formula; space group; functional; V/N [Å³ per atom]
Al2BiLaO6; Pc; DFT-r2SCAN; 11.0